HSE06 run on AuK5P2 (P6_3/mmc, #194), Cs atom occupying a K lattice site (CsK) (next to 7 K and 4 P), 1 in 30 finished: substitutional energy = 0.13 eV
HSE06+D3(BJ) run on TaHf2S3Se3 (R3, #146) finished: computed Eg = 0.00 eV
HSE06 run on KCuS (Pnma) finished: computed Eg = 3.08 eV
PBEsol run on GaIn3Sc2N6 (Pm, #6), neutral N-site vacancy (VN) (next to 5 In and 1 Sc), 24-atom cell, from the pure elements finished: formation energy = 1.56 eV
PBEsol run on PtFe3 (0001) surface (P6_3/mmc, #194), 19.2 Å film finished: net magnetic moment μ = 2.05 μB/atom
PBEsol run on MoFeO4 (F-43m, #216) finished: D(E) averaged from about 0.4 eV below to about 0.4 eV above EF = 0.375 states/eV per atom, spin polarisation in the vicinity of the Fermi level = -100 %, highest spin moment of any atom = 3.272 μB
HSE06 run on GaB4P5 (Imm2, #44), neutral P-site vacancy (VP) (next to 2 B and 2 Ga), 30-atom cell, from the pure elements (remark: doubtful: it includes the strain energy of another functional's geometry) finished: formation energy = 2.33 eV
r2SCAN run on ZnYMgCa (110) surface (P4mm, #99), 7.6 Å film finished: surface energy σ = 0.86 J/m2
r2SCAN run on Co6Nb2Ta5 (10-11) surface (R-3m, #166), 12.6 Å film finished: work function φ = 4.23 eV
MS1 run on Zn2MgS3 (Cmc2_1, #36), neutral Zn-site vacancy (VZn), 48-atom cell, from the pure elements (remark: doubtful: it includes the strain energy of another functional's geometry) finished: formation energy = 4.61 eV
r2SCAN run on Ru2Mo4NbTi (10-10) surface (R-3m, #166), 5.1 Å film finished: work function φ = 3.95 eV
r2SCAN-L run on MgScAu2 (Fm-3m) (remark: doubtful: it includes the strain energy of another functional's geometry) finished: formation enthalpy = -0.70 eV per atom
HSE06+D3(BJ) run on beta-As2Te3, Ag atom occupying an As lattice site (AgAs), 1 in 14 finished: computed widest gap in the density of states around EF = 0.643 eV, computed HOMO-LUMO gap = 0.000 eV; vs lab value: undoped As2Te3 (C2/m): band gap = 1.0 eV (298 K)
rev-vdW-DF2 run on MoSeTe (P6_3mc, #186), two-dimensional crystal, 1 layer (remark: doubtful) finished: me* = 0.64 mₑ
PET-OMAD-S (machine-learned potential) run on Ti2Te3 (C2/m) finished: cell volume per atom = 23.4 Å3/atom
r2SCAN+rVV10 run on ZnCu2SiO4 (C2/m, #12) finished: me* = 0.54 mₑ
r2SCAN+rVV10 run on AlGaS2Se (010) surface (Cm, #8), 9.3 Å film (remark: doubtful: the cells may differ in a second way, such as a distortion that only some of them made, so their differences needn't come from the stated change) finished: surface energy σ = 0.62 J/m2
HSE06 run on Zn2SiF8 (C2/m, #12), S atom occupying a F lattice site (SF) (2-fold site), 1 in 24 (remark: doubtful) finished: computed widest gap in the density of states around EF = 3.053 eV
r2SCAN run on AgLa3O6 (110) surface (P2/m, #10), 9.5 Å film finished: conduction band minimum below the vacuum level = 4.24 eV
HISS run on SrH4O2I2 (C2/m) finished: computed widest gap in the density of states around EF = 5.701 eV, computed HOMO-LUMO gap = 5.701 eV
HSE03 run on Co2LaSiP (I4mm, #107), neutral P-site vacancy (VP), 25-atom cell finished: total spin moment per cell = 11.81 μB, highest spin moment of any atom = 1.578 μB
PBEsol run on Al4Co3Rh (P4/mmm, #123), Ni atom occupying a Rh lattice site (NiRh), 1 in 4 finished: substitutional energy = 0.93 eV
WC run on corundum-type Ti2O3 (R-3c) finished: D(E) averaged from about 0.4 eV below to about 0.4 eV above EF = 0.586 states/eV per atom
MACE-MPA-0 (machine-learned potential) run on Zr2Hf5N2 (C2/m, #12), B atom occupying a N lattice site (BN), 1 in 8 finished: substitutional energy = 2.87 eV
HSE06 run on Ir3Y5 (Cc, #9), neutral Ir-on-Y antisite (IrY) (6-fold site), 32-atom cell, Y-rich (remark: doubtful: it includes the strain energy of another functional's geometry) finished: formation energy = 3.08 eV
r2SCAN run on Pd4Cr (I4/m, #87) (remark: not the ground state) finished: cell volume per atom = 14.8 Å3/atom
r2SCAN+rVV10 run on SnGe7Se8 (Pm), Bi substituting for Ge (site 5 of 7), 1 in 14 finished: unit-cell parameter a = 9.026 Å, cell parameter along the b axis = 3.844 Å, lattice parameter c = 11.13 Å, avg. dopant–NN distance (3 neighbors) = 2.815 Å, relative change in volume per atom = 0.256 %
r2SCAN run on IrPt8 (I4/mmm), (001) surface, 5.8 Å film finished: surface energy σ = 2.11 J/m2
HSEsol run on NiPtFe2 (I-4m2, #119) finished: net magnetic moment μ = 1.94 μB/atom
r2SCAN run on Zn6ScY (P4/mmm, #123), neutral Y-on-Sc antisite (YSc), 32-atom cell, from the pure elements finished: formation energy = 0.03 eV
LDA run on RbSc5Se8 (C2/m) (remark: doubtful) finished: me* = 0.63 mₑ
HSE06 run on LaGa2Ge2 (P-3m1), (11-20) surface, 8.8 Å film finished: D(E) averaged from about 0.2 eV below to about 0.2 eV above EF = 0.410 states/eV per atom